First-principles data

Formula & Symmetry & System & Theory & Remark & Principal ⁵⁵Mn hyperfine value (smallest in size) [MHz] & Principal ⁵⁵Mn hyperfine value (middle in size) [MHz] & Principal ⁵⁵Mn hyperfine value (largest in size) [MHz] & Core-polarization part of the isotropic ⁵⁵Mn hyperfine coupling [MHz] \\
\hline
β-Ga$_2$O$_3$ & C2/m & Mn dopant on a Ga site (MnGa), charge 0, spin 2, on the Ga site with 6 O at a mean 2.00 Å, about C1 symmetry, nucleus: Mn with 6 O at 1.92 to 2.21 Å, part of the defect and with the most spin & hybrid DFT (HSE06) & transition-metal guests' couplings missed their lab check; the orbital term is left out, and may be large & -66.1 & -153 & -174 & -244 \\